formula & symmetry & case & theory & remark & result \\
\hline
Pb7CaSe8 & No. 123 & dopants far apart & SevenNet-l3i5 (machine-learned potential) & - & interaction energy of the pair (negative for attraction) -0.021 eV \\
Cr3Se4 & No. 2 & Ti_Cr center (site 1 of 2), 1 in every 12 substituted & vdW-DF & - & density of states within about 0.4 eV of the Fermi level 0.458 states/eV per atom; spin polarisation near the Fermi level -11.30 %; net spin moment of the cell 2.384 μB; largest spin moment on one atom 3.549 μB \\
Ni5Pt2 & No. 12 & (001) surface plane, thickness t = 5.7 Å & GGA-PBEsol & - & mean distance to the nearest neighbour 2.417 Å; distance between the film's outermost nuclei 4.582 Å; shortest distance between two atoms 2.376 Å \\
michenerite (BiPdTe) & - & (001) surface plane, thickness t = 10.0 Å & r2SCAN+SOC & - & work function 4.4 eV \\
Ga2AlPAs2 & No. 12 & - & r²SCAN & - & mean distance from Ga to its 6 nearest neighbours 2.631 Å \\
Pt2CuAl & I4/mmm & (100) surface, 4.0 Å film & optB88-vdW & - & work function 5.3 eV \\
CrTiSiN & R3m & (11-20) surface, 7.2 Å film & HSE & doubtful: this k-mesh is coarse for a metal & work function 3.5 eV \\
NiSiP2 & No. 156 & Sn_Si center, with 11.1% tin & vdW-DF-cx & doubtful: this method may have relaxed the cell to another structure than the given one & density of states within about 0.4 eV of the Fermi level 0.360 states/eV per atom \\
Ni2Ti3Si4 & No. 12 & (001) surface plane, thickness t = 20.4 Å & LDA & - & work function 4.1 eV \\
AuK3Se2 & No. 167 & Se_Au⁰ center, 24-atom supercell & AM05 & - & net spin moment of the cell 1.001 μB; largest spin moment on one atom 0.204 μB \\
Pt3Al & I4/mcm & - & N12 & - & density of states within about 0.4 eV of the Fermi level 0.528 states/eV per atom \\
ordered In0.5Ga0.5S0.5Se0.5 & No. 31 & (110) surface plane, thickness t = 11.8 Å & SCAN+rVV10 & doubtful: it includes the strain energy of another functional's geometry & surface energy 0.5 J/m² \\
ordered LiIn0.5Ga0.5Se2 & No. 82 & V_In⁰ center, 40-atom cell, chemical potentials of the pure elements & AM05 & doubtful: it includes the strain energy of another functional's geometry & defect formation energy 4.5 eV \\
L12 InPt3 & - & Y_In center, 1 in every 8 substituted & optB88-vdW & - & density of states within about 0.4 eV of the Fermi level 0.696 states/eV per atom \\
SnGa2In9 & No. 47 & V_In⁰ center (site 6 of 6), 24-atom supercell & r²SCAN & - & mean outward shift of the defect site's first shell of neighbours -0.121 Å; largest shift of a host atom 0.653 Å \\
Na3Ca2TaO6 & Fddd & (001) surface, 4.9 Å film & HSE & - & surface energy 1.1 J/m² \\
CoSrSeO6 & No. 149 & (11-20) surface plane, thickness t = 4.9 Å & GGA-PBEsol & - & net moment 0.3 μB per atom \\
IrFe4 & No. 87 & - & PET-OMat-S (machine-learned potential) & - & elastic constant C44 117.3 GPa; Poisson's ratio (Hill average) 0.244; longitudinal speed of sound in a polycrystal 4.817 km/s; transverse speed of sound in a polycrystal 2.805 km/s; elastic Debye temperature 400.7 K \\
HfGe2 & P6222 & - & PET-OMAD-S (machine-learned potential) & - & energy of formation -0.5 eV per atom \\
gamma-trititanium pentoxide & No. 15 & Rh_Ti center (site 1 of 2), 1 in every 12 substituted & r²SCAN & - & density of states within about 0.4 eV of the Fermi level 0.569 states/eV per atom \\
Cd2MgSSe2 & No. 71 & - & LDA & - & volume 20 Å³ per atom \\
Zr2PtGa2 & P4/mbm & - & GGA-PBEsol & - & energy of formation -0.9 eV per atom \\
cobalt phosphosulfide & No. 31 & (110) surface plane, thickness t = 13.3 Å & r2SCAN+rVV10 & - & ionization potential 5.1 eV \\
Al2InP2As & No. 119 & - & GGA-PBEsol & - & elastic constant C13 57.76 GPa; elastic constant C33 108.2 GPa; elastic constant C44 50.47 GPa; Poisson's ratio (Hill average) 0.280; Vickers hardness (empirical estimate) 5.843 GPa; longitudinal speed of sound in a polycrystal 5.841 km/s \\
Sb2Se2Te & R3m & Hg substituting for Sb (next to 3 Se and 3 Te), 1 in 14 & HSE06+D3(BJ) & - & computed widest gap near the Fermi level 0.430 eV; computed gap between filled and empty levels 0.000 eV \\
LaNi2In & Pmma & Cd substituting for In, 1 in 8 & BEEF-vdW & - & density of states within about 0.4 eV of the Fermi level 0.683 states/eV per atom \\
SnMnSe4 & No. 10 & 2D sheet, 2-layer & r2SCAN+rVV10 & - & mean distance to the nearest neighbour 2.546 Å; height between the outermost atoms 9.194 Å; mean spacing of the layers 6.148 Å \\
CaPtSi & P213 & (001) surface, 12.6 Å film & HSE & doubtful: it includes the strain energy of another functional's geometry & surface energy 1.4 J/m² \\
Sc2As & No. 129 & - & MS-B86bl & - & density of states within about 0.4 eV of the Fermi level 0.727 states/eV per atom \\
TaFr2Cl6 & No. 225 & (111) surface plane, thickness t = 6.0 Å & GGA-PBEsol & - & work function 3.2 eV \\
GaTi3C & No. 127 & (100) surface plane, thickness t = 11.6 Å & LDA & - & density of states within about 0.2 eV of the Fermi level 0.895 states/eV per atom \\
RhIr2Cr & No. 139 & (100) surface plane, thickness t = 5.7 Å & GGA-PBEsol & - & surface energy 3.3 J/m² \\